Simulation summary

At the scalar-relativistic r2SCAN level, a two-atom system of uncharged Ge and Nb in free space (lowest electronic state found) shows a HOMO eigenvalue at an interatomic distance of 1.3 Å of -4.09 eV, a HOMO eigenvalue at an interatomic distance of 1.4 Å of -3.84 eV, a HOMO eigenvalue at an interatomic distance of 1.5 Å of -3.45 eV, a HOMO eigenvalue at an interatomic distance of 1.6 Å of -4.07 eV, a HOMO eigenvalue at an interatomic distance of 1.8 Å of -4.44 eV and a HOMO eigenvalue at an interatomic distance of 2 Å of -4.60 eV.

At the transition-state theory on r2SCAN+rVV10 level, the reaction H* + H* → H2(g) (recombinative desorption) at neighbouring atoms of two dimers in one row (Si-H and Si-H) on H-covered Si(001)-2×1, with one Ga atom just under the site (2.36 nm² cell) (remark: this method missed its lab check on barriers) shows a log10 of k in 1/s for the activated step at a temperature of 400 °C of -1.2, a log10 of k in 1/s for the activated step at a temperature of 600 °C of 2.1, a log10 of k in 1/s for the activated step at a temperature of 800 °C of 4.2 and a log10 of k in 1/s for the activated step at a temperature of 1000 °C of 5.7.

According to RPBE//rev-vdW-DF2, the reaction MoH(Cp)* → Mo(Cp)* + H* on Mo/N-terminated β-Mo2N(001) (remark: this method puts whole depositions too far uphill) has a ΔE of reaction with adsorbates at infinite separation of 0.09 eV.

At the r²SCAN level, an O atom (bonded to 2 Ga and 1 Zn; 3.22 Å from the defect) at an O vacancy (charge 0; the missing O was bonded to 2 Ga and 2 Zn; nearest metals Ga at 1.5 Å, Ga at 1.7 Å, Zn at 2.5 Å, Zn at 2.6 Å and Ga at 3.3 Å) in non-crystalline Ga-Zn oxide of metal composition Ga:Zn = 5:1 (remark: not checked against measurements; a learned potential made the glass; with the core hole its sign may differ) shows an initial-state oxygen 1s core-electron binding energy minus its mean value in the film without defects of -0.17 eV and an O 1s binding energy shift without final-state effects, relative to the same atom in the absence of the defect of 0.00 eV.

At the r2SCAN+rVV10 level, ZrO2, tetragonal, S.G. P42/nmc, 6.25% of cation sites occupied by Si (clamped to the polar phase's (001) plane at 0% biaxial strain, in its own lowest orientation, one quasi-random Zr30Si2O64 cell) (remark: the tetragonal cell is distorted, and is tetragonal only on average) shows a V/N_cation of 33.80 Å^3 and an average in-plane normal stress, (σ_1 + σ_2)/2, tension positive of 0.9 GPa.

According to ωB97M-V/SMD//B3LYP-D4, the transformation of HF plus Si(NH2)2(NHSiH3)2 into NH3 plus SiF(NH2)(NHSiH3)2 under aqueous conditions (undissociated molecules at 1 mol/L in pure water, no explicit solvent) (remark: checked against only a few measurements; the continuum hydrates HF too weakly) has a Gibbs free energy of reaction at 25 °C of -92.9 kJ/mol and an electronic energy difference ΔE_el (products minus reactants) of -88.1 kJ/mol.

At the r2SCAN-D4//ωB97X-D3(BJ) level, gaseous SiF2I2 (name: difluorodiiodosilane) shows an adiabatic ionization potential of 9.63 eV.

According to ωB97X-D3(BJ), gaseous PCl2(OSiMe3)⁺ (doublet, cation of: dichloro(trimethylsiloxy)phosphine) has a net Hirshfeld charge on the P atom of 0.50 e, a min. signed Hirshfeld charge on one Cl atom of 0.12 e, a maximum Hirshfeld partial charge among the Cl atoms of 0.13 e, a Hirshfeld charge on the trimethylsiloxo ligand of 0.25 e, a Hirshfeld spin population on the P atom of 0.55 and a Hirshfeld atomic spin population of each Cl of 0.15.

According to r²SCAN, a Zn atom (bonded to 4 O; 3.83 Å from the defect) at an O vacancy holding one H (charge +1; as H on metal; the missing O was bonded to 4 Zn; nearest metals Zn at 1.8 Å, Zn at 2.0 Å, Zn at 2.5 Å, Zn at 3.0 Å and Ga at 3.0 Å) in non-crystalline Ga-Zn oxide of metal composition Ga:Zn = 1:2 (remark: such values missed their lab check; a learned potential made the glass) has a ⁶⁷Zn quadrupolar coupling constant C_Q of -6.1 MHz and an asymmetry parameter of the nuclear quadrupole interaction of 0.34.

According to r2SCAN with HSE06 band edges, a substitutional Pd impurity (Pd_Si) in Si (remark: a further charge may be stable) has a most positive stable charge state of 0.00 e and a q_min (lowest stable charge state) of -1 e.

At the PBEsol level, polar orthorhombic (Pca21) ZrO2 with In on 6.25% of the cation sites and compensating vacancies on 1.56% of the O sites ((111) film at -2% biaxial strain, one quasi-random Zr30In2O63 cell) (remark: not checked against measurements) shows a calculated E_gap (counting any defect levels) of 3.43 eV.

According to rev-vdW-DF2//r2SCAN+rVV10, the etch step *TiF2 + HF(g) → *TiF2-F + H (on 1 O) (HF splitting its H-F bond; once the site has reacted with 2 HF) on bare tetragonal SrTiO3(001), TiO2-ended (1.21 nm² cell) (remark: not checked against measurements; the reference surface relaxed to a lower form) has an adsorption energy E_ads prior to reaction, with negative values for exothermic adsorption of -0.45 eV.